First-principles data

According to r2SCAN+U, CFeO3 [C2/c, no. 15] has a mean Bader basin volume (Fe) of 9.6 Å³, a mean Bader basin volume (C) of 2.9 Å³ and a mean Bader basin volume (O) of 12.2 Å³.
According to r2SCAN, Cu3Ni [Pmmn, no. 59] (remark: metallic, and in good metals electrons carry most of the heat) has a bulk over shear modulus of 2.91, a longitudinal sound speed of 5.30 km/s, a transverse sound speed of 2.57 km/s, a mean sound speed of 2.89 km/s, a Debye temperature of 386 K and a minimum lattice thermal conductivity of 1.2 W/(m K).
According to r2SCAN, HfTiZnAl [P4mm] has a resistivity times mean free path along worst axis of 24.6 ×10⁻¹⁶ Ω m² and a spin polarisation of current of 10 %.
According to r2SCAN, YTa3O9 [P1] has a cohesive energy with spin-orbit coupling of 7.28 eV/atom.
According to r2SCAN, Au3Ca2Ga4Sb [P-4m2, no. 115] has an electrons per atom (filled shells, Au 5d) of 9.6, a band centre from the Fermi level (filled shells, Au 5d) of -5.24 eV, an electrons per atom (filled shells, Ga 4s) of 1.4, a band centre from the Fermi level (filled shells, Ga 4s) of -6.40 eV, an electrons per atom (filled shells, Ga 4p) of 2.5 and a band centre from the Fermi level (filled shells, Ga 4p) of -3.34 eV.
At the r2SCAN shifted to the HSE06 gap level, Sr3(PO4)2 [Cmce] shows a refractive index at 589 nm (along a) of 1.64, a refractive index at 589 nm (along b) of 1.62 and a refractive index at 589 nm (along c) of 1.64.
According to r2SCAN, Ir2Sr2Zn [Immm, no. 71] has an elastic constant (C11) of 133 GPa, an elastic constant (C12) of 94.1 GPa, an elastic constant (C13) of 33.6 GPa, an elastic constant (C22) of 165 GPa, an elastic constant (C23) of 58.9 GPa and an elastic constant (C33) of 108 GPa.
At the r2SCAN+U level, B2CrF8In [C2/m, no. 12] shows a density of 3.18 g/cm³.